Simulation summary

(001) Pd$_2$Al surface [Pnma], Pd termination above Al / r2SCAN / E$_{surf}$ 1.8 J m⁻²
calcium metaphosphate (CaP$_2$O$_6$) [Cc], Na-on-Ca substitution (Na$_{\mathrm{Ca}}$), position 4a, x/a = 0, y/b = 0.05, z/c = 0 / r2SCAN with HSE06 band edges (remark: further charges may be stable) / free-to-bound emission linewidth at 300 K (electron capture in charge state 0) 0.94 eV
half-Heusler TaRuSb, C-on-Sb substitution (C$_{\mathrm{Sb}}$), optimal growth conditions for forming the defect / r2SCAN with HSE06 band edges / formation energy (charge +3, Fermi level at VBM) 4.94 eV / formation energy (charge +2, Fermi level at VBM) 5.56 eV / formation energy (charge +1, Fermi level at VBM) 5.60 eV / formation energy (charge 0, Fermi level at VBM) 6.06 eV / formation energy (charge -1, Fermi level at VBM) 6.64 eV
LiCaYBr$_6$ [P-31c], Li vacancy (V$_{\mathrm{Li}}$) / HSE06 (remark: further charges may be stable) / (0/+1) CTL above the VBM 0.59 eV / (0/+1) CTL below the CBM 4.63 eV / (-1/0) CTL above the VBM 0.62 eV / (-1/0) CTL below the CBM 4.60 eV